Computed values

[r2SCAN] amorphous 5:1:3 indium-gallium-zinc oxide, 11 O atoms (those within 4 Å of the defect) at an O vacancy (charge +2; the missing O was bonded to 3 In; nearest metals In at 2.1 Å, In at 2.4 Å, In at 2.5 Å, Ga at 3.1 Å and Zn at 3.5 Å) (remark: not checked against measurements; a learned potential made the glass; without the cell's charged background, about 0.2 eV higher per unit of positive charge): site-averaged initial-state O 1s CLBE shift relative to the same sites without the defect = 0.32 eV